## Ru(0001), with a quarter layer of O in hcp hollows (2×2), surface Ru atom (bonded to 9 Ru, and to O of the adsorbate; 1.2 Å below the adsorbate-free surface's top heavy atom) beside intact adsorbed tBuCOOH, coverage 0.99 per nm²
r2SCAN+rVV10 results
min. Ru-Ru bond distance: 2.57 Å
Ru-Ru bond length (max): 2.72 Å
Ru–O(ads) bond length: 2.11 Å

## slab model of the monoclinic ZrO₂ (111) surface (P21/c, free-standing, 5 cation layers), O-to-N exchange at 3:2, 1× per face per 49 Å² cell
r2SCAN+rVV10 results
remark: not checked against measurements
average Bader charge per cation in cation layer 1 from each surface, both sides averaged: 2.55 e
average Bader charge per cation in cation layer 2 from each surface, both sides averaged: 2.63 e
average Bader charge per cation in cation layer 3 from each surface, both sides averaged: 2.67 e

## CHCOH* → CCOH* + H* on Cu(111)
harmonic transition-state theory on RPBE//rev-vdW-DF2 results
log10 of the forward rate coefficient in s⁻¹ at 200 °C: -4.4
log10 of the forward rate coefficient in s⁻¹ at 300 °C: -1.3
log10 of the forward rate coefficient in s⁻¹ at 400 °C: 0.9
log10 of the reverse reaction rate per site in s⁻¹ at unit coverages and 300 °C: 4.4
log10 of the reactive sticking coefficient at 300 °C: -9.6

## Si–O bond cleavage in Si(OSiH₃)₃-OSiH₃ (a cluster model of SiO₂) by HF in aqueous solution, associative attack at 1 molar etchant, with 3 more water molecules included explicitly
LC-ωPBE-D3(BJ)/SMD//B3LYP-D4 results
remark: this method missed its lab check; in ωB97M-V/SMD it lies below a neighboring minimum, so is no barrier from that side
G(TS2) − G(separated reactants) for H transfer at 25 °C: 52.7 kJ/mol
TS3 free energy vs. free reactants (Si-O bond rupture, 25 °C): 56.2 kJ/mol

## monoclinic HfO2(010) between Mo(110) electrodes, O atom (bonded to 3 Hf at 2.06 to 2.10 Å; 3.5 Å into the monoclinic HfO2(010) from the electrode's outer plane) in a stack
r2SCAN ΔSCF results
remark: atoms' shifts narrowly missed their lab check; one small model of the interface; the shift's zero is unsure by a few tenths of an eV
O 1s core-electron binding energy shift (ΔCEBE), zeroed at the mean 3 to 5.5 Å from the metal in the monoclinic HfO₂(010) layer: -0.13 eV

## clean β-Si₃N₄(0001) surface, C atom (in C2H5O; bonded to 3 H and C) of reacted EtOH (split into C2H5O (on Si) and H (on N)), surface coverage 0.67 nm⁻²
PBEsol ΔSCF on r2SCAN+rVV10 geometries results
remark: its lab check passed, but had no case like this; the surface is metastable, as it has a lower form; other products may be lower
EB(C 1s) (adsorbate-free surface E_vac = 0, calibrated to one experimental line): 289.99 eV

## a single Rh adatom on monolayer MoS2
HSE06+D3(BJ)//r2SCAN+rVV10 results
remark: the same calculation in r2SCAN+rVV10 missed its lab check on metal adatoms
adsorption energy relative to the free atom (negative = bound): -2.719 eV

## Σ59 (7-13)[11-2] symmetric tilt grain boundary in rock-salt TiN
RPBE results
remark: not checked against measurements
interfacial energy of the grain boundary: 1.982 J m-2

## Si–Si oxidation reaction between the HO₂⁻ anion and the Si(SiH₃)(OH)₂–SiH₃ molecular cluster model of silicon in water, with 3 extra water molecules treated explicitly, 1 mol L⁻¹ etchant, oxidation via a multistep mechanism
ωB97M-V/SMD//B3LYP-D4 results
remark: this method missed its lab check; the change with temperature is unreliable
Gibbs free energy barrier at 80 °C (largest rise from the reactants or any preceding minimum): 27.9 kJ/mol
log10(k_Eyring/s⁻¹) per bond at 80 °C with 1 mol/L etchant: 8.7

## 4H-silicon carbide, silicon-site boron (B_Si), 4H, q = -1, point group C3v
PBEsol at r2SCAN's lattice results
mean B–C distance (defect B to 4 C neighbours): 1.756 Å

## CO⁺ + Mn + 2e⁻ fragmentation channel of gas-phase Mn(CO) under electron ionization
PBE0-D3(BJ)//ωB97X-D3(BJ) results
remark: not checked against measurements
thermochemical onset at 0 K: 13.99 eV

## V_N defect in the interface region of SiO₂ on GaN(11̄00), 1.8 Å into the GaN from interface 2, at a site bonded to 4 Ga, Fermi level at the VBM of GaN, against N2 molecules
HISS results
remark: one site in one model; not converged with the cell's size; not checked against measurements
defect formation energy in charge state -2: 12.89 eV